Simulation summary

Crystal	Case	Method	Remark	Result
monoclinic (P21/c) Hf0.5Zr0.5O2 with Sc on 6.25% of the cation sites and compensating vacancies on 1.56% of the O sites	clamped to the polar phase's (111) plane at -2% biaxial strain, in its own lowest orientation, one quasi-random Hf15Zr15Sc2O63 cell	r2SCAN+rVV10	the monoclinic phase is strongly distorted	volume per cation site 34.30 Å^3; average biaxial film stress σf (compressive negative) -2.2 GPa
rock-salt GaN co-doped with 4.17 at.% Zn and 4.17 at.% Zr (cation basis)	stress-free, one quasi-random Ga44Zn2Zr2N48 cell	r2SCAN+rVV10	-	volume per cation site 19.02 Å^3
zinc-blende-type AlN alloyed with Yb at a cation fraction of 25%	stress-free, one quasi-random Al36Yb12N48 cell	r2SCAN+rVV10	-	volume per cation site 23.64 Å^3
polar orthorhombic (Pca21) ZrO2 with Gd on 6.25% of the cation sites and compensating vacancies on 1.56% of the O sites	(111) film at -2% biaxial strain, one quasi-random Zr30Gd2O63 cell, lowest unconstrained path found for polarization reversal in 32 formula units	r2SCAN+rVV10	the polar phase is strongly distorted; 4f levels left out	transition-state cell volume normalised by the number of cation sites 33.77 Å^3; computed VBM–CBM gap (at the transition state) 4.21 eV
polar orthorhombic HfO2 with Ti substituting for 6.25% of the cations	(111) film at +1% biaxial strain, one quasi-random Hf30Ti2O64 cell, uniform polarization reversal with oxygen crossing the cation planes, through Pbcm	r2SCAN+rVV10	-	transition-state cell volume normalised by the number of cation sites 32.62 Å^3; computed VBM–CBM gap (at the transition state) 3.46 eV
charge-compensated La/Al co-doped polar orthorhombic Hf0.5Zr0.5O2 (Pca2_1) with La on 3.12% and Al on 3.12% of cation sites and vacancies on 1.56% of O sites	stress-free, one quasi-random Hf15Zr15LaAlO63 cell, lowest unconstrained path found for polarization reversal in 32 formula units	r2SCAN+rVV10	-	transition-state cell volume normalised by the number of cation sites 33.81 Å^3; computed VBM–CBM gap (at the transition state) 4.19 eV
polar orthorhombic (Pca21) HfO2 with Ca on 3.12% of the cation sites and compensating vacancies on 1.56% of the O sites	(111) film at -3% biaxial strain, one quasi-random Hf31CaO63 cell, uniform polarization reversal with the polar and spacer layers swapping roles	r2SCAN+rVV10	-	transition-state cell volume normalised by the number of cation sites 32.94 Å^3; computed VBM–CBM gap (at the transition state) 4.27 eV
polar orthorhombic (Pca21) HfO2 with Al on 6.25% of the cation sites and compensating vacancies on 1.56% of the O sites	(001) film at 0% biaxial strain, one quasi-random Hf30Al2O63 cell, uniform polarization reversal through the tetragonal structure	r2SCAN+rVV10	the tetragonal structure is distorted	transition-state cell volume normalised by the number of cation sites 33.00 Å^3; computed VBM–CBM gap (at the transition state) 4.32 eV
polar orthorhombic (Pca21) HfO2 with Zr on 75% of the cation sites, with the dopants filling adjacent cation planes in turn, normal to the polar phase's a axis	stress-free, Zr24Hf8O64 cell, uniform polarization reversal with oxygen crossing the cation planes, through Pbcm	r2SCAN+rVV10	-	transition-state cell volume normalised by the number of cation sites 32.83 Å^3; computed VBM–CBM gap (at the transition state) 4.56 eV
polar orthorhombic (Pca21) ZrO2 with Er on 18.8% of the cation sites and compensating vacancies on 4.69% of the O sites	stress-free, one quasi-random Zr26Er6O61 cell	r2SCAN+rVV10	the polar phase is strongly distorted; a more distorted form of the stress-free polar phase is lower	volume per cation site 34.60 Å^3; ⟨δ_polar⟩ of the anions from fluorite sites 0.176 angstrom
polar orthorhombic (Pca21) Hf0.5Zr0.5O2 with Mg on 3.12% of the cation sites and compensating vacancies on 1.56% of the O sites	(001) film at 0% biaxial strain, one quasi-random Zr16Hf15MgO63 cell	r2SCAN+rVV10	-	volume per cation site 33.50 Å^3; ⟨δ_polar⟩ of the anions from fluorite sites 0.273 angstrom; average biaxial film stress σf (compressive negative) 0.0 GPa
wurtzite Ga0.75Sc0.25N with Al on 25% of the cation sites	stress-free, one quasi-random Ga24Sc12Al12N48 cell, lowest unconstrained path found for polarization reversal in 48 formula units	r2SCAN+rVV10	-	transition-state cell volume normalised by the number of cation sites 23.87 Å^3; (c/a)_TS 1.577; computed VBM–CBM gap (at the transition state) 2.99 eV
wurtzite GaN with 33.3% Er on the cation sublattice	stress-free, one quasi-random Ga32Er16N48 cell	r2SCAN+rVV10	-	volume per cation site 26.19 Å^3; c/a 1.563; mean internal coordinate u 0.3887
tetragonal ZrO2:Ge,Ti (P42/nmc, 3.12% Ge and 3.12% Ti relative to all cations)	stress-free, one quasi-random Zr30GeTiO64 cell	r2SCAN+rVV10	-	volume per cation site 33.47 Å^3
polar orthorhombic (Pca21) ZrO2 with Ge on 6.25% of the cation sites	(111) film at -1% biaxial strain, one quasi-random Zr30Ge2O64 cell, uniform polarization reversal with the polar and spacer layers swapping roles	r2SCAN+rVV10	-	transition-state cell volume normalised by the number of cation sites 33.63 Å^3; computed VBM–CBM gap (at the transition state) 4.53 eV
Pca2₁ HfO2 with 6.25% Al on cation sites and 3.12% F on anion sites	stress-free, one quasi-random Hf30Al2O62F2 cell, uniform polarization reversal with oxygen crossing the cation planes, through Pbcm	r2SCAN+rVV10	-	transition-state cell volume normalised by the number of cation sites 32.09 Å^3; computed VBM–CBM gap (at the transition state) 4.82 eV
wurtzite Al0.67Sc0.33N alloyed with Ca at 8.33% of the metal sites and O at 8.33% of the non-metal sites	stress-free, one quasi-random Al28Sc16Ca4N44O4 cell, lowest unconstrained path found for polarization reversal in 48 formula units	r2SCAN+rVV10	-	transition-state cell volume normalised by the number of cation sites 23.74 Å^3; (c/a)_TS 1.422; computed VBM–CBM gap (at the transition state) 2.54 eV
6.25 cat.% Al + 6.25 cat.% Gd co-doped tetragonal Hf0.5Zr0.5O2 (P42/nmc) with compensating O vacancies on 3.12% of O sites	stress-free, one quasi-random Hf14Zr14Al2Gd2O62 cell	r2SCAN+rVV10	the tetragonal cell is distorted, and is tetragonal only on average	volume per cation site 33.48 Å^3
wurtzite Al0.75Sc0.25N with 8.33% La on the cation sublattice	(0001) film at +2% biaxial strain, one quasi-random Al32Sc12La4N48 cell, lowest unconstrained path found for polarization reversal in 48 formula units	r2SCAN+rVV10	-	transition-state cell volume normalised by the number of cation sites 24.40 Å^3; (c/a)_TS 1.488; computed VBM–CBM gap (at the transition state) 2.67 eV
wurtzite Ga0.75Sc0.25N with 16.7% Gd on the cation sublattice	stress-free, one quasi-random Ga28Sc12Gd8N48 cell, lowest unconstrained path found for polarization reversal in 48 formula units	r2SCAN+rVV10	4f levels left out	transition-state cell volume normalised by the number of cation sites 26.43 Å^3; (c/a)_TS 1.527; computed VBM–CBM gap (at the transition state) 2.27 eV
tetragonal P42/nmc phase of HfO2 with Y on 6.25% of the cation sublattice, 1.56% of O sites vacant for charge compensation and a further 3.12% vacant without compensation	stress-free, one quasi-random Hf30Y2O61 cell	r2SCAN+rVV10	-	volume per cation site 33.00 Å^3
polar orthorhombic (Pca21) ZrO2 with Zn on 3.12% of the cation sites and compensating vacancies on 1.56% of the O sites	stress-free, one quasi-random Zr31ZnO63 cell	r2SCAN+rVV10	-	volume per cation site 33.91 Å^3; ⟨δ_polar⟩ of the anions from fluorite sites 0.272 angstrom
Ce-doped monoclinic Hf0.5Zr0.5O2 (P21/c) with 6.25% of cation sites substituted	clamped to the polar phase's (111) plane at +3% biaxial strain, in its own lowest orientation, one quasi-random Hf15Zr15Ce2O64 cell	r2SCAN+rVV10	-	volume per cation site 34.49 Å^3; average biaxial film stress σf (compressive negative) 1.0 GPa
polar orthorhombic HfO2 with Si substituting for 3.12% of the cations	stress-free, one quasi-random Hf31SiO64 cell, uniform polarization reversal through the tetragonal structure	r2SCAN+rVV10	-	transition-state cell volume normalised by the number of cation sites 33.16 Å^3; computed VBM–CBM gap (at the transition state) 5.19 eV